Calculated properties

HSE06 gives a neutral native Mn interstitial (Mnᵢ) in BaCuMnSe₃ (Cmcm) (36-site supercell) a total spin magnetic moment of the cell of 31 μB and a maximum local spin moment of 4.362 μB.
r2SCAN+rVV10 gives a two-dimensional structure of h-BN (P6₃/mmc) (N = 5 layers) an electron affinity χ of 1.3 eV. Experiment gives BN (cubic, F-43m) an electron affinity of -0.3 eV.
HSE03 gives Hf₂TaGe₆ (C222) a calculated band gap of 0.0 eV.
LDA predicts that Si-site B (BSi) in Li₂SiO₃ (Cmc2₁) (1-in-6 replacement) has a total spin magnetic moment of the cell of 1 μB and a maximum local spin moment of 0.440 μB.
mTASK predicts that W-site Co (CoW) in 2H-WSe₂ (P6₃/mmc) (1-in-8 replacement) has a calculated gap between the highest occupied and lowest unoccupied levels of 0.000 eV.
r²SCAN predicts that the neutral C vacancy (VC) (next to 3 Hf and 3 Ta) in HfTa₃C₂As₂ (P3m1) (32-site supercell) has a N(E) within ~0.4 eV of EF of 0.322 states/eV per atom.
PBEsol gives Nb₃Co₂Cu (P4/mmm) a mean atomic volume of 14 A^3/atom.
PBEsol predicts that a (001) film of CaPtH4 (about 10 Å thick (on the ordered crystal's own axes), with F for the outermost H) has an IP of 4.9 eV.
vdW-DF-cx gives a Ni₃GeSe₄(100) slab (I-42m) (film thickness 5.4 Å) a N(E) within ~0.2 eV of EF of 0.711 states/eV per atom.
PBEsol gives the neutral Zn vacancy (VZn) (site 3 of 3) in MgPd₆Zn₅ (Cmmm) (36-site supercell) a N(E) within ~0.4 eV of EF of 0.232 states/eV per atom.
r²SCAN predicts that a neutral Sb vacancy (site 3 of 3) in a sheet of BiSb3SeTe5 (20-atom cell) has a calculated largest spacing between adjacent energy levels near the Fermi level of 0.545 eV and a calculated gap between the highest occupied and lowest unoccupied levels of 0.000 eV.
optB88-vdW predicts that a two-dimensional structure of PtSSe (P-3m1) (N = 2 layers) has an energy of cleavage of 0.6 J/m².
PBEsol predicts that a TiMo₂RuN₄(11-20) slab (P-3m1) (film thickness 5.7 Å) has a calculated band gap of 0.0 eV.
r²SCAN gives a Cu₃Sn(100) slab (I4/mmm) (film thickness 3.8 Å) (remark: doubtful) a N(E) within ~0.2 eV of EF of 0.419 states/eV per atom.
SevenNet-l3i5 (machine-learned potential) gives a L12 Ni₃Fe(311) slab (film thickness 4.2 Å) a surface formation energy of 2.0 J/m².
MACE-MPA-0+D3(BJ) (machine-learned potential) gives a two-dimensional structure of YBiO₂I₂ (P4mm) (1-layer) a ΔEf of -2.1 eV/atom.
AM05 gives neutral antisite Fe on the Co sublattice (FeCo) in FeCo₂S₄ (I4₁/amd) (28-site supercell) a N(E) within ~0.4 eV of EF of 0.805 states/eV per atom.
MACE-MPA-0 (machine-learned potential) gives Se substituting for P (site 5 of 5) in Ga5Al3P5As3 (Pm) (1 in 10) a substitutional energy of 0.0 eV.
rev-vdW-DF2 predicts that Sc₃BiSe₄TeS (Cm) has a mixing enthalpy with respect to C2/m Bi₄Se₄TeS and C2/m Sc₄Se₄TeS of 11.83 meV per atom.
N12-SX predicts that a CuInS₂(11-20) slab (R3m) (film thickness 5.8 Å) has a calculated band gap of 1.1 eV. In the lab, bulk CuInS2 (I-42d) shows a band gap of 1.53 eV (bulk).
r2SCAN+SOC gives the (110) surface of Y2PtIn (P4/mmm) (10.0 Å film) a WF of 3.4 eV.
r²SCAN predicts that CaCO₃ (P-1) has a unit-cell edge length a of 3.839 Å, a b-axis lattice constant of 5.015 Å and a unit cell dimension c of 6.525 Å.
optB86b-vdW predicts that a thin film exposing the (110) face of V₂MoMn (around 8 angstroms thick, outermost manganese swapped out for iron) has a WF of 4.8 eV.
SOGGA11 gives Zn-site Bi (BiZn) (site 2 of 3) in Zn₃Mo₂O₉ (P2₁/m) (1-in-6 replacement) (remark: doubtful: differences from other cells or methods may come from unequal k-meshes, smearings or other settings) a maximum local spin moment of 0.381 μB.
HSEsol predicts that a Pd₃Sn(100) slab (I4/mmm) (film thickness 4.1 Å) has a calculated band gap of 0.0 eV.
WC gives a SbAlTe₃(100) slab (P-1) (film thickness 8.1 Å) an IP of 5.3 eV.
PBEsol gives TaMoO₄ (I4₁md) a mean atomic volume of 11 A^3/atom.
PBEsol gives an ordered NbW₀.₅Mo₀.₅(110) slab (P4/mmm) (film thickness 6.8 Å) a surface formation energy of 3.0 J/m².
r2SCAN+SOC gives the (010) surface of CuCdGaS3 (Cm) (7.7 Å film) (remark: doubtful: it includes the strain energy of another functional's geometry) a surface formation energy of 0.4 J/m².
r²SCAN predicts that Sc-site W (WSc) (8-fold site) in Sc₃Zn₂In (P4/mmm) (1-in-12 replacement) has a N(E) within ~0.4 eV of EF of 0.604 states/eV per atom.
PBEsol+DMFT predicts that Ta₂RuNiSi₂ (R3m) has a largest screened d-shell local moment in the paramagnetic phase of 0.000 μB and a maximum instantaneous local moment of a d shell of 1.453 μB.
r2SCAN+rVV10 gives the neutral Sn vacancy (VSn) in Pb₃SnS₄ (R-3m) (supercell size: 32 atoms, reference: pure elements) (remark: doubtful: it includes the strain energy of another functional's geometry) a defect formation energy of 1.8 eV.